Task: estimate the PET-OMat-S (machine-learned potential) result for NaLaCu10 (P6/mmm).
Answer: elastic stiffness coefficient c44 40.37 GPa

Task: estimate the SevenNet-l3i5 (machine-learned potential) result for ZnCdMg₂S₄ (P4/mmm).
Answer: elastic stiffness coefficient c44 38.66 GPa, isotropic Poisson ratio (VRH) 0.300, polycrystalline longitudinal sound velocity 5.538 km/s, transverse elastic wave velocity in the polycrystal 2.963 km/s and Debye temperature derived from elastic moduli 372.1 K